First-principles data

Formula  System  Method  sum of IAO charges on the outer-shell water molecules [e]
[Ru(NO<sub>3</sub>)<sub>2</sub>(H<sub>2</sub>O)<sub>4</sub>] (solvent: water)  octahedral, singlet, ligand bound by 2 O; ligand, in any protonation state: nitrate  ωB97M-V/SMD//B3LYP-D4 with 12 explicit outer waters  0.17
aqueous [Ga(C3H2O4)3]³⁻  octahedral, singlet, ligand bound by 6 carboxyl O; ligand, in any protonation state: malonate  ωB97M-V/SMD//B3LYP-D4 with 12 explicit outer waters  -0.71